Compound & System & Functional & Remark & Energy relative to the polar form [meV per 5-atom cell] \\
\hline
monolayer In$_{2}$SSe$_{2}$ in the α-In$_{2}$Se$_{3}$ structure with atomic sequence S–In–Se–In–Se from bottom to top & the polar form is the one with its fourfold metal below, in a form that is polar, but stacked as AbBaC, on the polar form's lattice & GGA-PBEsol & not checked against measurements & 5.02 \\
an α-In2Se3-type monolayer of Al2S2Se (S-Al-S-Al-Se from the bottom) & the polar form is the one with its fourfold metal below, in a form that is polar, but stacked as AbBaC, on the polar form's lattice & LDA & not checked against measurements & 5.65 \\